## In<sub>2</sub>GaAlN<sub>2</sub>P<sub>2</sub> [Pm, No. 6]
DFT-LDA results
remark: doubtful: it includes the strain energy of another functional's geometry
energy of mixing from Ga3AlN2P2 and In3AlN2P2 in the R3m structure: -10.97 meV/atom